Computed values

According to rev-vdW-DF2, CH3CN on the Co/Si-terminated (100) surface of CoSi has a smallest bond length between C of the adsorbate and Co of the surface of 1.88 Å, a smallest bond length between N of the adsorbate and Si of the surface of 1.85 Å, a smallest bond length between N of the adsorbate and Co of the surface of 2.05 Å, a C-H bond length of the adsorbed species of 1.10 Å, a C–C bond length in the adsorbate of 1.47 Å and a C-N bond length of the adsorbed species of 1.25 Å.

At the rev-vdW-DF2 level, CH3N(CH)CH3 on the Al/Co-terminated (110) surface of CoAl (remark: some starts fell apart, so it may be short-lived) shows a smallest bond length between C of the adsorbate and Co of the surface of 1.97 Å, a smallest bond length between C of the adsorbate and Al of the surface of 2.31 Å, a smallest bond length between N of the adsorbate and Al of the surface of 2.04 Å and a maximum C-N bond length within the adsorbate of 1.51 Å.